Formula & Space group & Theory & Result \\
\hline
KNaAs2O6 & C2/c & r²SCAN & distance between the nearest arsenic and oxygen atoms 1.63 Å; distance between the nearest sodium and oxygen atoms 2.34 Å; distance between the nearest potassium and oxygen atoms 2.67 Å \\
hexagonal Bi$_{4}$CaRh$_{6}$ & P$\bar{6}$m2, #187 & r²SCAN & reflectivity (450 nm) 49 %; reflectivity (550 nm) 54 %; reflectivity (633 nm) 53 %; reflectivity (650 nm) 53 % \\
triclinic C$_{36}$H$_{34}$CoN$_{2}$O$_{6}$ & P$\bar{1}$, #2 & HSE & calculated band-gap energy 2.65 eV \\
tetragonal AlCaGa$_{2}$Zn & I$\bar{4}$m2, #119 & r²SCAN & interband imaginary permittivity ε″ at 0.5 eV 11; interband imaginary permittivity ε″ at 0.75 eV 15; interband imaginary permittivity ε″ at 1 eV 14; interband imaginary permittivity ε″ at 1.25 eV 20; interband imaginary permittivity ε″ at 1.5 eV 18; interband imaginary permittivity ε″ at 2 eV 22 \\
tetragonal Au$_{6}$BaSi$_{2}$ & P4/mmm, #123 & r²SCAN & ω$_{p}$ 4.77 eV; RMS Fermi velocity 9.03 ×10⁵ m/s; electrical resistivity times electron MFP 20.6 ×10⁻¹⁶ Ω m²; smallest principal plasma frequency 4.26 eV; ħω_p (max) 5.65 eV; product of bulk resistivity and mean free path (ρ$_{0λ}$) along the optimal axis 14.6 ×10⁻¹⁶ Ω m² \\
α-CN$_{2}$Sr & - & r²SCAN & single-crystal elastic constant C11 84.8 GPa; single-crystal elastic constant C12 34.5 GPa; single-crystal elastic constant C13 57.6 GPa; single-crystal elastic constant C22 85.3 GPa; single-crystal elastic constant C23 39.5 GPa; single-crystal elastic constant C33 78.8 GPa \\
triclinic NdO$_{3}$V & P$\bar{1}$, #2 & r²SCAN+U & antiferromagnetic ordering temperature in the absence of 4f moments 87 K; mean-field transition temperature T$_{MF}$ without 4f moments 130 K; θ$_{CW}$ without 4f moments -22 K; energy width of the spin-wave spectrum 57 meV; maximum magnon velocity v$_{max}$ 11 km s⁻¹; minimum magnon velocity v$_{min}$ 5.3 km s⁻¹ \\
Y3BiS6 & P21/m & r²SCAN + spin-orbit coupling & r2SCAN+SOC band gap 1.63 eV \\
tetragonal MnNi$_{12}$Sn$_{3}$ & P4/mmm, #123 & r²SCAN & formation energy from the elements -0.13 eV atom⁻¹ \\
monoclinic RhSe$_{6}$Ta$_{2}$ & C2/m, #12 & r²SCAN+rVV10 & interband imaginary permittivity ε″ at 3 eV 11; interband imaginary permittivity ε″ at 5 eV 9.6 \\
orthorhombic AuBa$_{2}$Ge & Cmcm, #63 & r²SCAN & calculated band-gap energy 0.00 eV \\
Ba3In4Ge4 & Immm & r²SCAN & real part of the dielectric function at 633 nm -2.5; imaginary permittivity ε″ at 633 nm 23 \\
cubic BiO$_{6}$PaRb$_{2}$ & Fm$\bar{3}$m, #225 & HSE & calculated smallest valence-to-conduction band separation at the same k-point 2.94 eV; calculated energy gap including spin-orbit interaction 2.55 eV; calculated minimum direct band gap with spin-orbit coupling 2.99 eV \\
trigonal Ag$_{2}$CdCl$_{9}$K$_{3}$ & P$\bar{3}$m1, #164 & r²SCAN+rVV10 & calculated band-gap energy 0.00 eV \\
tetragonal AuHf$_{4}$Pd & P4/mmm, #123 & r²SCAN & bare conduction-electron plasma energy E$_{p}$ 3.82 eV; lowest bare plasma energy over all polarisations 2.93 eV; lowest plasmon energy 13.29 eV; fraction of incident sunlight absorbed by an opaque specimen 43 %; visible light transmittance of a 10 nm film 21 %; hyperbolic bandwidth 0.00 eV \\
orthorhombic Pt$_{3}$Zn & Cmmm, #65 & r²SCAN & L* (CIELAB colour) 84; a* (CIELAB colour) 2; b* (CIELAB color) 5; CIELAB chroma 6 \\
cubic C$_{6}$CoMn$_{22}$ & Fm$\bar{3}$m, #225 & r²SCAN & ω$_{p}$ 0.76 eV; RMS Fermi velocity 0.71 ×10⁵ m/s; electrical resistivity times electron MFP 66.6 ×10⁻¹⁶ Ω m²; degree of transport spin polarisation 17 % \\
trigonal Al$_{12}$Au$_{7}$Ca$_{2}$ & P$\bar{3}$, #147 & r²SCAN & hyperbolic bandwidth 0.00 eV; ⟨ε$_{2}$^inter⟩ (800–2500 nm) 46 \\
tetragonal GaNi$_{12}$Si$_{3}$ & P4/mmm, #123 & r²SCAN & Bader volume averaged over Ni sites 10.5 Å³; Bader volume averaged over Ga sites 10.8 Å³; Bader volume averaged over Si sites 10.7 Å³ \\
Rh6Al5Si & Immm & r²SCAN & resistivity–mean free path product along the worst axis 21.8 ×10⁻¹⁶ Ω m² \\
trigonal CdO$_{6}$PuRh & P$\bar{3}$1c, #163 & r²SCAN & distance between the nearest rhodium and oxygen atoms 2.01 Å; distance between the nearest plutonium and oxygen atoms 2.03 Å; distance between the nearest cadmium and oxygen atoms 2.28 Å \\
tetragonal As$_{4}$FeLa$_{4}$O$_{4}$Ru$_{3}$ & P$\bar{4}$2m, #111 & r²SCAN & Fermi-level DOS projected onto O 2p orbitals (per eV per O atom) 0.012 \\
monoclinic CuRbS$_{4}$W & P2$_{1}$/m, #11 & r²SCAN+rVV10 & electron m* at 20° relative to the a axis 1.2 m0; effective mass of electrons at an angle of 4° to [101] 1.5 m0; effective mass of electrons along the crystallographic b axis 4.8 m0 \\
Ca4YPt5 & P4/mmm & r²SCAN & interband imaginary permittivity ε″ at 3 eV 5.1; interband imaginary permittivity ε″ at 5 eV 5.0 \\